| Compound | Symmetry | Theory | Result |
|---|---|---|---|
| Cs$_{4}$Cd$_{2}$Se$_{3}$S | No. 8 | HSE06 hybrid DFT | calculated density 4.436 g/cm³; average nearest-neighbor distance ⟨d$_{NN}$⟩ 3.039 angstrom; a-axis lattice constant 16.15 angstrom; cell length b 6.975 angstrom; c-axis lattice parameter 7.650 angstrom; lattice parameter β (conventional cell) 117.0 ° |
| TiSn$_{3}$O$_{8}$ | No. 71 | HSE06 hybrid DFT | calculated density 6.349 g/cm³; average nearest-neighbor distance ⟨d$_{NN}$⟩ 1.996 angstrom; a-axis lattice constant 6.268 angstrom; cell length b 6.656 angstrom; c-axis lattice parameter 6.670 angstrom; mean bond length at the Sn site for 6-fold coordination 2.055 angstrom |
| Ga4NP2As | Pmm2 | r2SCAN meta-GGA | calculated density 4.887 g/cm³; average nearest-neighbor distance ⟨d$_{NN}$⟩ 2.250 angstrom; a-axis lattice constant 3.741 angstrom; cell length b 3.741 angstrom; c-axis lattice parameter 10.44 angstrom; mean distance between the Ga site and its first-shell neighbors 2.263 angstrom |
| W$_{3}$ZrTi$_{2}$N$_{6}$ | No. 123 | r2SCAN meta-GGA | calculated density 11.13 g/cm³; average nearest-neighbor distance ⟨d$_{NN}$⟩ 2.122 angstrom; a-axis lattice constant 3.070 angstrom; c-axis lattice parameter 13.02 angstrom; ⟨d⟩ from the W site to its 6 NNs 2.171 angstrom |
| Pd$_{9}$Al$_{2}$Cd | No. 164 | r2SCAN meta-GGA | calculated density 10.38 g/cm³; average nearest-neighbor distance ⟨d$_{NN}$⟩ 2.724 angstrom; a-axis lattice constant 5.540 angstrom; c-axis lattice parameter 6.762 angstrom; ⟨d⟩ from the Al site to its 12 NNs 2.755 angstrom |
| TaSiCSn | No. 160 | r2SCAN meta-GGA | calculated density 8.145 g/cm³; average nearest-neighbor distance ⟨d$_{NN}$⟩ 2.090 angstrom; a-axis lattice constant 3.250 angstrom; c-axis lattice parameter 22.72 angstrom; ⟨d⟩ from the Ta site to its 4 NNs 2.723 angstrom |
| RbTcF6 | Fm-3m | r2SCAN meta-GGA | calculated density 2.413 g/cm³; average nearest-neighbor distance ⟨d$_{NN}$⟩ 1.991 angstrom; a-axis lattice constant 9.355 angstrom |
| In$_{3}$AlSb$_{2}$As$_{2}$ | No. 5 | r2SCAN meta-GGA | calculated density 5.274 g/cm³; average nearest-neighbor distance ⟨d$_{NN}$⟩ 2.596 angstrom; a-axis lattice constant 13.84 angstrom; cell length b 6.234 angstrom; c-axis lattice parameter 6.226 angstrom; lattice parameter β (conventional cell) 116.3 ° |
| PtPdTl | No. 12 | r2SCAN meta-GGA | calculated density 16.08 g/cm³; average nearest-neighbor distance ⟨d$_{NN}$⟩ 2.812 angstrom; a-axis lattice constant 8.941 angstrom; cell length b 4.185 angstrom; c-axis lattice parameter 5.748 angstrom; lattice parameter β (conventional cell) 103.7 ° |
| Hf$_{2}$WGa$_{3}$ | No. 166 | r2SCAN meta-GGA | calculated density 12.20 g/cm³; average nearest-neighbor distance ⟨d$_{NN}$⟩ 2.757 angstrom; a-axis lattice constant 5.227 angstrom; c-axis lattice parameter 12.95 angstrom; ⟨d⟩ from the Ga site to its 6 NNs 2.620 angstrom |
| BeHgSn2As4 | I-42m | r2SCAN meta-GGA | calculated density 6.189 g/cm³; average nearest-neighbor distance ⟨d$_{NN}$⟩ 2.404 angstrom; a-axis lattice constant 5.895 angstrom; c-axis lattice parameter 11.53 angstrom; ⟨d⟩ from the Hg site to its 4 NNs 2.640 angstrom |
| BaCaCdTe3 | Cmcm | r2SCAN meta-GGA | calculated density 5.298 g/cm³; average nearest-neighbor distance ⟨d$_{NN}$⟩ 3.009 angstrom; a-axis lattice constant 4.626 angstrom; cell length b 15.34 angstrom; c-axis lattice parameter 11.88 angstrom; mean distance between the Te site and its first-shell neighbors 3.111 angstrom |
| NbAu$_{5}$ | No. 65 | r2SCAN meta-GGA | calculated density 16.90 g/cm³; average nearest-neighbor distance ⟨d$_{NN}$⟩ 2.808 angstrom; a-axis lattice constant 4.393 angstrom; cell length b 11.98 angstrom; c-axis lattice parameter 4.024 angstrom; ⟨d⟩ from the Nb site to its 12 NNs 2.910 angstrom |
| ZnBr$_{3}$ | No. 5 | DFT (PBEsol) | calculated density 3.876 g/cm³; average nearest-neighbor distance ⟨d$_{NN}$⟩ 2.425 angstrom; a-axis lattice constant 11.72 angstrom; cell length b 5.827 angstrom; lattice parameter β (conventional cell) 122.3 °; ⟨d⟩ from the Zn site to its 4 NNs 2.409 angstrom |
| Cs2Rb2AuI2Cl | P2/m | r2SCAN meta-GGA | calculated density 3.950 g/cm³; average nearest-neighbor distance ⟨d$_{NN}$⟩ 3.566 angstrom; a-axis lattice constant 8.930 angstrom; cell length b 5.147 angstrom; c-axis lattice parameter 8.947 angstrom; lattice parameter β (conventional cell) 109.4 ° |
| Zr2GeSnO8 | I-4 | r2SCAN meta-GGA | calculated density 6.314 g/cm³; average nearest-neighbor distance ⟨d$_{NN}$⟩ 1.922 angstrom; a-axis lattice constant 4.991 angstrom; c-axis lattice parameter 10.60 angstrom; ⟨d⟩ from the Sn site to its 4 NNs 1.979 angstrom |